Calculated properties

WC predicts that silver-site tungsten (WAg) in 3R-AgInO2 (site fraction 1/7) (remark: doubtful: the moment doesn't fit the electron count, so bands are partly filled on this k-mesh) has a calculated E_gap (HOMO-LUMO) of 0.000 eV.